Computed values

Compound; Symmetry; Case; Theory; Phonon-limited TCR at 300 K (r2SCAN, including any SOC correction) [% per K]
cubic AuSb; Fm-3m, cubic; -; Ziman's formula (on r²SCAN's electron-phonon coupling, with PBEsol's spin-orbit correction); 0.341
orthorhombic Y2InSn3; Cmmm, orthorhombic; -; Ziman's formula (on r²SCAN's electron-phonon coupling, with PBEsol's spin-orbit correction); 0.345
trigonal PdAuTl2; P-3m1, trigonal; -; Ziman's formula (on r²SCAN's electron-phonon coupling, with PBEsol's spin-orbit correction); 0.339
rock-salt ScBi; Fm-3m, cubic; -; Ziman's formula (on r²SCAN's electron-phonon coupling, with PBEsol's spin-orbit correction); 0.362
CaHf3N4; R-3m; spin-orbit: if heavy; Ziman's formula (on r²SCAN's electron-phonon coupling, with PBEsol's spin-orbit correction); 0.410
hexagonal PaIn; P-6m2, hexagonal; -; Ziman's formula (on r²SCAN's electron-phonon coupling, with PBEsol's spin-orbit correction); 0.346
tetragonal BaTa7O9; P4/mmm, tetragonal; -; Ziman's formula (on r²SCAN's electron-phonon coupling, with PBEsol's spin-orbit correction); 0.397
Ta4SiB; P4/mcc; -; Ziman's formula (on r²SCAN's electron-phonon coupling, with PBEsol's spin-orbit correction); 0.375
trigonal PtAg2; P-3m1, trigonal; -; Ziman's formula (on r²SCAN's electron-phonon coupling, with PBEsol's spin-orbit correction); 0.348
hexagonal NaTaB4; P6/mmm, hexagonal; -; Ziman's formula (on r²SCAN's electron-phonon coupling, with PBEsol's spin-orbit correction); 0.580
tetragonal Th2In; I4/mcm, tetragonal; -; Ziman's formula (on r²SCAN's electron-phonon coupling, with PBEsol's spin-orbit correction); 0.340
cubic TaMo3; Fm-3m, cubic; -; Ziman's formula (on r²SCAN's electron-phonon coupling, with PBEsol's spin-orbit correction); 0.382